When a surface Rh atom (bonded to 9 Rh, and to P of the adsorbate; 0.2 Å above the adsorbate-free surface's top heavy atom) beside intact adsorbed PH3 on pristine Rh(111) (at a coverage of 1.01/nm²) is calculated with r²SCAN+rVV10 (remark: at best metastable, as a reacted form is lower), the shortest bond length Rh-Rh is 2.70 Å, the longest bond length Rh-Rh is 2.76 Å and the bond length Rh-P (to the adsorbate) is 2.19 Å.